First-principles data

Task: estimate the DFT (r2SCAN) result for interstitial Hf near the interface of monoclinic HfO2(001) on amorphous SiO2 (1.1 Å into the amorphous SiO2 from interface 2, bonded to 5 O at charge +4, bonded to 6 O at charge -2) (remark: one site in one model; a metastable level in HSE06; includes a wider rearrangement of the stack; the defect moves or rebonds away from this site; not converged with the cell's size; the same calculation in HSE06 missed its lab check).
Answer: +4/+3 transition energy with respect to the valence-band top of monoclinic HfO₂ 3.09 eV